Calculated properties

## cubic STO (space group No. 221), strained +3% in shear between [001] and [110]
PBEsol results
directionally averaged hole effective mass (harmonic mean): 1.114 m_e
median photon energy of the optical transitions: 5.460 eV
strain energy per atom: 3.797 meV atom⁻¹
shear stress: 3.422 GPa